First-principles data

Q: What does DFT-LDA give for a two-dimensional structure of monoclinic hafnium pentatelluride in Cm (3L) (remark: doubtful)?
A: The electron affinity is 4.7 eV.

Q: What does HSE06 hybrid DFT give for the (11$\bar{2}$0) facet of trigonal Cd$_{3}$HgS$_{2}$Te$_{2}$ in P3m1 (10.9 Å thick layer)?
A: The electron affinity is 3.9 eV.

Task: estimate the HISS result for the (11$\bar{2}$0) facet of rhombohedral KMg$_{2}$Cd$_{2}$As$_{3}$ in R$\bar{3}$m (11.0 Å thick layer).
Answer: electron affinity 3.4 eV

Q: What does AM05 give for a sheet of Y2OBr2?
A: The electron affinity is 4.0 eV.

Q: What does PBEsol+D3(BJ) give for the (110) facet of magnesium metasilicate post-perovskite in Cmcm (7.7 Å thick layer)?
A: The electron affinity is 3.0 eV.

Task: estimate the HSE12 result for the (010) facet of monoclinic KCNSe in P2$_{1}$/c (7.5 Å thick layer).
Answer: electron affinity 1.4 eV

Q: What does optPBE-vdW give for a two-dimensional structure of triclinic C$_{3}$NH$_{5}$Br in P$\bar{1}$ (1-layer slab)?
A: The electron affinity is 3.3 eV.

Q: What does r2SCAN meta-GGA give for the (110) facet of orthorhombic Ba$_{4}$SbS$_{2}$ in Cmcm (8.9 Å thick layer)?
A: The electron affinity is 1.9 eV.

Task: estimate the optB88-vdW result for ZnLiNaSe2 (010) in C2/m, no. 12 (8.1 Å film).
Answer: electron affinity 3.4 eV

Task: estimate the r2SCAN meta-GGA result for the (11$\bar{2}$0) facet of trigonal KIrS$_{2}$ in P$\bar{3}$m1 (14.7 Å thick layer).
Answer: electron affinity 2.7 eV

Q: What does r2SCAN meta-GGA give for the (11$\bar{2}$0) facet of rhombohedral PdNiF$_{6}$ in R$\bar{3}$ (7.4 Å thick layer)?
A: The electron affinity is 7.7 eV.

Task: estimate the HSE12 result for the (11$\bar{2}$0) facet of rhombohedral CuHfNS in R$\bar{3}$m (9.0 Å thick layer).
Answer: electron affinity 3.7 eV

Q: What does r2SCAN meta-GGA give for a two-dimensional structure of monoclinic MnSn$_{2}$O$_{2}$Cl$_{2}$ in C2/m (1-layer slab) (remark: not the ground state)?
A: The electron affinity is 3.3 eV.

Q: What does HSE06 hybrid DFT give for the (010) facet of orthorhombic Ge$_{3}$Si in Pmm2 (6.5 Å slab, dangling bonds saturated with H)?
A: The electron affinity is 3.4 eV.

Task: estimate the DFT (PBEsol) result for a slab cut parallel to the (11$\bar{2}$0) plane of MgZn$_{2}$P$_{2}$ (thickness: approx. 8 Å, indexing: ordered cell, substitution: Cd for outermost Zn).
Answer: electron affinity 4.1 eV

Q: What does optB88-vdW give for a (11-20) film of BaZnGe (about 9 Å thick, with Sr for the outermost Ba)?
A: The electron affinity is 3.1 eV.

Q: What does HSE06 hybrid DFT give for the (110) facet of monoclinic Pd$_{3}$Zn$_{2}$O$_{8}$ in C2/m (10.0 Å thick layer)?
A: The electron affinity is 5.8 eV.

Task: estimate the DFT (PBEsol) result for the (010) facet of monoclinic HgZn$_{3}$Te$_{4}$ in Cm (8.7 Å thick layer).
Answer: electron affinity 3.7 eV

Q: What does DFT-LDA give for the (11$\bar{2}$0) facet of rhombohedral Cs$_{2}$K$_{2}$HgSb$_{2}$ in R$\bar{3}$m (6.1 Å thick layer)?
A: The electron affinity is 1.1 eV.

Q: What does DFT-LDA give for the (100) facet of monoclinic Mg$_{2}$HfO$_{4}$ in C2/m (5.3 Å thick layer)?
A: The electron affinity is 2.2 eV.

Task: estimate the HSE06 hybrid DFT result for the (001) facet of orthorhombic Na$_{2}$AgCl$_{3}$ in Immm (11.7 Å thick layer).
Answer: electron affinity 2.1 eV

Task: estimate the r2SCAN meta-GGA result for the (010) facet of orthorhombic Ca$_{2}$SnSe$_{4}$ in Pbam (17.5 Å thick layer).
Answer: electron affinity 4.6 eV

Q: What does HSE06 hybrid DFT give for the (010) surface of ErSeO3Cl in Pnma (10.4 Å film)?
A: The electron affinity is 2.9 eV.

Task: estimate the r2SCAN meta-GGA result for the (11$\bar{2}$0) facet of trigonal In$_{2}$Al$_{2}$AsSb$_{3}$ in P3m1 (11.0 Å thick layer).
Answer: electron affinity 3.9 eV

Task: estimate the r2SCAN+D4 result for the (100) facet of orthorhombic rubidium bisulfide in Cmcm (12.2 Å thick layer).
Answer: electron affinity 1.0 eV

Task: estimate the DFT (PBEsol) result for the (001) facet of scheelite dysprosium orthovanadate (5.6 Å thick layer).
Answer: electron affinity 5.7 eV

Task: estimate the r2SCAN+rVV10 result for a two-dimensional structure of monoclinic Mn$_{2}$SnS$_{6}$ in C2/m (1-layer slab).
Answer: electron affinity 5.6 eV

Task: estimate the DFT-LDA result for the (010) facet of orthorhombic Rb$_{2}$PdO$_{2}$ in Immm (12.3 Å thick layer).
Answer: electron affinity 1.9 eV

Task: estimate the DFT-LDA result for the (100) surface of SnSe3 in P21/m (11.2 Å film).
Answer: electron affinity 4.7 eV

Task: estimate the HSE06 hybrid DFT result for the (010) facet of monoclinic In$_{2}$AlP$_{3}$ in Cm (18.3 Å thick layer).
Answer: electron affinity 4.0 eV

Q: What does DFT (PBEsol) give for the (0001) facet of hexagonal Ti$_{3}$AsSe$_{3}$ in P6$_{3}$/m (7.0 Å thick layer)?
A: The electron affinity is 4.5 eV.

Task: estimate the WC result for the (010) facet of monoclinic FeSbSe in P2$_{1}$/c (6.0 Å thick layer).
Answer: electron affinity 4.5 eV